alpha-aluminium oxide, defect pair of a missing O atom and a C dopant on an Al site (v_O–C_Al), spin magnetic moments of 0 and 1 μB in charge states +1 and 0, respectively, metastable in charge state 0 by HISS (remark: one charge is never the lowest (negative U); such values missed their lab check) → Franck–Condon shift dFC in charge state +1, from the geometry of charge state 0 1.77 eV, HR factor, q = +1, starting at the q = 0 geometry 21, effective harmonic phonon energy of the q = +1 potential energy curve in the +1/0 configuration coordinate diagram 79 meV, Franck–Condon shift dFC in charge state 0, from the geometry of charge state +1 1.67 eV, HR factor, q = 0, starting at the q = +1 geometry 22, effective harmonic phonon energy of the q = 0 potential energy curve in the +1/0 configuration coordinate diagram 68 meV
MgO (space group Fm-3m), C on O's site, net spin 1 μB at charge +5 and 0 μB at charge +4 by r²SCAN (remark: it has rearranged away from the named sites; one charge is never the lowest (negative U); an unsure charge correction; one charge would lose its carrier to a band; from an extrapolated curve; such values missed their lab check) → Franck–Condon shift dFC in charge state +5, from the geometry of charge state +4 1.56 eV, HR factor, q = +5, starting at the q = +4 geometry 20
3C-silicon carbide (space group F-43m, no. 216), Fe dopant on a Si site (Fe_Si), net magnetization 4 μB (q = 0), 5 μB (q = -1) by HSE (remark: such values missed their lab check) → Franck–Condon shift dFC in charge state 0, from the geometry of charge state -1 0.27 eV, HR factor, q = 0, starting at the q = -1 geometry 3.7, effective harmonic phonon energy of the q = 0 potential energy curve in the 0/-1 configuration coordinate diagram 64 meV, Franck–Condon shift dFC in charge state -1, from the geometry of charge state 0 0.29 eV, HR factor, q = -1, starting at the q = 0 geometry 3.8, effective harmonic phonon energy of the q = -1 potential energy curve in the 0/-1 configuration coordinate diagram 69 meV
aluminum nitride (AlN), Mo dopant on an Al site (Mo_Al), spin magnetic moments of 3 and 4 μB in charge states 0 and -1, respectively, metastable in charge state 0 by HSE (remark: such values missed their lab check) → Franck–Condon shift dFC in charge state 0, from the geometry of charge state -1 0.72 eV, HR factor, q = 0, starting at the q = -1 geometry 13, effective harmonic phonon energy of the q = 0 potential energy curve in the 0/-1 configuration coordinate diagram 45 meV, Franck–Condon shift dFC in charge state -1, from the geometry of charge state 0 0.71 eV, HR factor, q = -1, starting at the q = 0 geometry 13, effective harmonic phonon energy of the q = -1 potential energy curve in the 0/-1 configuration coordinate diagram 44 meV
monoclinic gallia, vanadium dopant on a Ga site, at the Ga site with 4 O neighbors (average distance 1.84 Å), spin moment 0 μB in the +2 charge state and 1 μB in the +1 charge state, with the +1 charge state in a metastable structure by r²SCAN (remark: such values missed their lab check) → Franck–Condon shift dFC in charge state +2, from the geometry of charge state +1 1.12 eV, HR factor, q = +2, starting at the q = +1 geometry 23, effective harmonic phonon energy of the q = +2 potential energy curve in the +2/+1 configuration coordinate diagram 43 meV, Franck–Condon shift dFC in charge state +1, from the geometry of charge state +2 1.18 eV, HR factor, q = +1, starting at the q = +2 geometry 24, effective harmonic phonon energy of the q = +1 potential energy curve in the +2/+1 configuration coordinate diagram 44 meV
gallium(III) nitride (GaN), defect pair of an O dopant on a N site and a Li dopant on a Ga site (O_N–Li_Ga), net magnetization 2 μB (q = +1), 1 μB (q = 0) by r²SCAN (remark: one charge would lose its carrier to a band; from an extrapolated curve; such values missed their lab check) → Franck–Condon shift dFC in charge state +1, from the geometry of charge state 0 0.22 eV, HR factor, q = +1, starting at the q = 0 geometry 4.7
monoclinic HfO2 (space group P21/c), Ta on Hf's site next to interstitial H, net spin 1 μB at charge -1 and 2 μB at charge -2, in a metastable form at charge -1 by HSE (remark: the pair isn't bound at some charges; such values missed their lab check) → Franck–Condon shift dFC in charge state -1, from the geometry of charge state -2 0.88 eV, HR factor, q = -1, starting at the q = -2 geometry 19, effective harmonic phonon energy of the q = -1 potential energy curve in the -1/-2 configuration coordinate diagram 39 meV, Franck–Condon shift dFC in charge state -2, from the geometry of charge state -1 0.78 eV, HR factor, q = -2, starting at the q = -1 geometry 17, effective harmonic phonon energy of the q = -2 potential energy curve in the -1/-2 configuration coordinate diagram 36 meV
bixbyite indium sesquioxide (space group Ia-3, no. 206), Ru dopant on an In site (Ru_In), 6-coordinate In site, mean In–O bond length 2.18 Å, spin-only moments 3 μB (charge +2) and 2 μB (charge +1) by HISS (remark: such values missed their lab check) → Franck–Condon shift dFC in charge state +2, from the geometry of charge state +1 0.82 eV, HR factor, q = +2, starting at the q = +1 geometry 16, effective harmonic phonon energy of the q = +2 potential energy curve in the +2/+1 configuration coordinate diagram 46 meV, Franck–Condon shift dFC in charge state +1, from the geometry of charge state +2 0.83 eV, HR factor, q = +1, starting at the q = +2 geometry 16, effective harmonic phonon energy of the q = +1 potential energy curve in the +2/+1 configuration coordinate diagram 46 meV